Within rev-vdW-DF2, the band of the antisymmetric Si-O stretch of O bonded to two Si (one mode per cell) at the reacting site before the step O-H* + O-SiCl3* → (O)2SiCl2* + HCl (earlier: SiCl4 binds at O-H and loses Cl as HCl) on amorphous SiO<sub>2</sub> with a surface OH density of 4.1 nm⁻² (1.5 nm² cell) (remark: such values missed their lab check in r2SCAN+rVV10; one small patch, and a learned potential made the glass) is found to have a harmonic frequency of 1073 cm⁻¹. The band of the Si-H stretch of SiH bonded to four Si (one mode per cell) at the reacting site after the step Si2H6(g) → Si2H5* + H* (at an adatom and the nearest rest atom (bare Si and bare Si)) on clean Si(111)-2×2 with adatoms (1.5 nm² cell) was studied in rev-vdW-DF2 (remark: the product may have lower forms), where its harmonic frequency equals 2041 cm⁻¹.